Q: What does HSE06 give for a Se substitutional on O in alpha-quartz silicon(IV) oxide (P3₂21) (charge -1, spin 1/2, about C1 symmetry, nucleus: O with 2 Si at 1.60 to 1.69 Å, 1.69 Å from the atom with the most spin) (remark: this charge is never the stable one)?
A: The ¹⁷O A_iso is -103 MHz, the oxygen-17 anisotropic hyperfine constant b, defined by A∥ = a + 2b is -17.5 MHz, the ¹⁷O quadrupole coupling constant is -4.19 MHz, the EFG asymmetry parameter η is 0.73, the spin-up minus spin-down electron count in the atom's Voronoi cell is 0.117 electrons and the s-orbital spin population in the atom's PAW sphere is 0.011 electrons.

Task: estimate the a collision-limit estimate on ωB97M(2)//PBE0-D3(BJ) result for the gas-phase reaction BiH2(OiPr) → BiH2 + OiPr (remark: not checked against measurements).
Answer: log10 of the upper limit to the high-pressure-limit rate constant (s⁻¹) at 200 °C -8.2, log10 of the upper limit to the high-pressure-limit rate constant (s⁻¹) at 300 °C -3.6 and log10 of the upper limit to the high-pressure-limit rate constant (s⁻¹) at 400 °C -0.4

Q: What does HSE06 at r2SCAN's lattice give for a complex of interstitial H and a Ga substitutional on Hf in hafnium zirconate (HfZrO₄) (Pc) (polar orthorhombic phase, Hf and Zr in alternate (001) planes, charge -2, C1 symmetry, local vibrational mode: the highest of 3) (remark: the structure may be metastable in r2SCAN)?
A: The ν_harm is 1532 cm^-1.

Q: What does LDA give for gadolinium-doped AlN, hexagonal BN-like polymorph with planarity enforced, 8.33% cation-site doping (stress-free, one quasi-random Al44Gd4N48 cell) (remark: not checked against measurements)?
A: The cell length a is 3.338 Å and the unit-cell parameter c is 4.221 Å.

Task: estimate the PBEsol result for polar orthorhombic (Pca21) ZrO2 with Al on 12.5% of the cation sites, Ti on 6.25% of the cation sites and compensating vacancies on 3.12% of the O sites (stress-free, one quasi-random Zr26Al4Ti2O62 cell, single domain, axis 1 the long one and 3 along the polarization as counted from fluorite) (remark: not checked against measurements).
Answer: film piezoelectric modulus d33,f under substrate clamping, along c -6.39 pm/V

Task: estimate the RPBE//rev-vdW-DF2 result for NH₃* → NH₂* + H* on Mo(110) precovered with 10.7 O/nm² (1.12 nm² cell) (remark: the layer rearranges into a lower form than its reference; the layer has a lower arrangement that the search missed; the barrier may be too high, as the path starts above the reactants' lowest state).
Answer: reverse reaction barrier with respect to separately adsorbed products 1.44 eV

Q: What does r2SCAN give for N bound to the Ru vacancy in Ru₂Al₃ (I4/mmm) (N next to 5 Al)?
A: The smallest ħω of the three localized N modes in a rigid host lattice is 67 meV, the energy quantum of the second-highest of the three localised nitrogen vibrations with the host held fixed is 67 meV and the highest vibrational mode energy ħω of N (host atoms fixed) is 72 meV.

Task: estimate the harmonic transition-state theory on RPBE//rev-vdW-DF2 result for the decomposition CH₃C(CH₂)NC(CH₃)NC(CH₃)CH₃* → CH₃C(CH₂)NC(CH₃)NC(CH₂)CH₃* + H* over Ni-terminated δ-Ni₂Si(100), indexed with b < a < c.
Answer: log10 of the rate constant of the forward reaction in s⁻¹ at 200 °C 8.5, log10 of the rate constant of the forward reaction in s⁻¹ at 300 °C 9.2, log10 of the rate constant of the forward reaction in s⁻¹ at 400 °C 9.8, log10 kb (s⁻¹ per site, unit coverages) at 300 °C 6.7 and log₁₀ of the surface reaction probability per collision from the gas phase at 300 °C -5.7

Q: What does ωB97M-V//r2SCAN+rVV10 give for H2 adsorbed on amorphous Si3N4 with 4.3 NH2 and 4.3 NH per nm², carrying the product of Ru(chd)(CO)3 → Ru(chd)(CO)2* + CO (1.16 nm² cell) (remark: not checked against measurements; one patch of a glass that a learned potential made; the slab has a lower form)?
A: The energy change on adsorption of the intact molecule (negative if bound) is -0.23 eV.

Q: What does transition-state theory with Eckart tunneling on PW6B95-D3(BJ)//ωB97X-D3(BJ) give for the homogeneous gas reaction ZrF₄ + CH₃ → ZrF₃ + CH₃F (abstraction route) (remark: not checked against measurements)?
A: The base-10 logarithm of the limiting high-pressure rate constant k∞ in cm³ molecule⁻¹ s⁻¹ at 100 °C is -37.4, the base-10 logarithm of the limiting high-pressure rate constant k∞ in cm³ molecule⁻¹ s⁻¹ at 200 °C is -32.0, the base-10 logarithm of the limiting high-pressure rate constant k∞ in cm³ molecule⁻¹ s⁻¹ at 300 °C is -28.5 and the base-10 logarithm of the limiting high-pressure rate constant k∞ in cm³ molecule⁻¹ s⁻¹ at 400 °C is -26.0.

Task: estimate the harmonic transition-state theory on optB88-vdW//rev-vdW-DF2 result for the reaction BC* → B* + C* on Si-terminated C54-TiSi2(111) (remark: the same calculation in rev-vdW-DF2 missed its lab check on barriers; the saddle has no imaginary mode on a rigid slab; the surface itself rearranges).
Answer: log10 of the rate constant of the forward reaction in s⁻¹ at 200 °C -4.3, log10 of the rate constant of the forward reaction in s⁻¹ at 300 °C -1.3 and log10 of the rate constant of the forward reaction in s⁻¹ at 400 °C 0.9

Task: estimate the rev-vdW-DF2 result for the SiF adlayer on the Si-terminated Mo₃Si(110) surface (1.35 nm² cell) (remark: at best metastable in rev-vdW-DF2).
Answer: work function of the adsorbate-covered surface at 12.6 per nm² 6.45 eV, q_Bader per adsorbate (average, 12.6 nm⁻²) -0.02 e, work function of the adsorbate-covered surface at 13.3 per nm² 6.53 eV and q_Bader per adsorbate (average, 13.3 nm⁻²) -0.02 e

Q: What does PBE0-D3(BJ)//ωB97X-D3(BJ) give for the gas-phase dissociation Ru(allyl)(CO)2 → Ru(allyl)(CO) + CO (remark: not checked against measurements)?
A: The 0 K bond dissociation energy is 2.18 eV.

Task: estimate the harmonic transition-state theory on rev-vdW-DF2 result for *RuCl(CO)₂ → *Ru(CO)₂ + *Cl on RuAl(100) (Al-terminated) (remark: this method missed its lab check on barriers).
Answer: log10 of the rate constant of the forward reaction in s⁻¹ at 200 °C 10.6, log10 of the rate constant of the forward reaction in s⁻¹ at 300 °C 11.0, log10 of the rate constant of the forward reaction in s⁻¹ at 400 °C 11.3 and log10 kb (s⁻¹ per site, unit coverages) at 300 °C 7.4

Q: What does r2SCAN give for Ge at a substitutional site in aluminium (Al) (Fm-3m)?
A: The ΔV_rel, 216-site supercell is 2.1 Å^3 and the minimum interatomic distance between the defect atom and Al is 2.84 Å.

Task: estimate the LDA result for perovskite-phase SrTiO₃ ((001) film at +1% biaxial strain, space group Ima2, pseudocubic axes a ≤ b, single domain at 0 K and fixed strain) (remark: the same calculation in r2SCAN+rVV10 missed its lab check; the cell is polar, so this may be a frozen ferroelectric's response; its symmetry isn't settled; omits the quantum motion that keeps real SrTiO3 non-polar).
Answer: effective out-of-plane k value over ±1 MV/cm 139, electric-field-induced polarisation normal to the film plane at 1 MV/cm 12.26 μC/cm2 and out-of-plane energy storage density at 1 MV/cm 5.52 J/cm³